DFT results

With r2SCAN meta-GGA, we obtain for stannite-type Cu₂ZnGeS₄ an ω_LO,max of 386 cm-1. With r2SCAN meta-GGA, we obtain for GdZnAsO (space group P4/nmm) (300 K) a κ_L ∥ a (within one 100 nm grain) of 5.7 W/m·K, a lattice contribution to the thermal conductivity along b within one grain of size 100 nm of 5.7 W/m·K and a single-grain lattice thermal conductivity κ_l (c axis, 100 nm grain) of 1.4 W/m·K.